formula, symmetry, method, result
Fe2Pd5Pt, Pbam, r²SCAN, DOS at the Fermi level (SOC included) 0.53 per eV per atom
Sr₂Au₅Ga₃, No. 115, r²SCAN, DOS at the Fermi level (SOC included) 0.28 per eV per atom
Sc₄MgIr₂, No. 166, r²SCAN, DOS at the Fermi level (SOC included) 0.77 per eV per atom; atomisation energy per atom including spin-orbit effects 5.07 eV per atom
V5W4Pd, P4/mmm, r²SCAN, DOS at the Fermi level (SOC included) 0.80 per eV per atom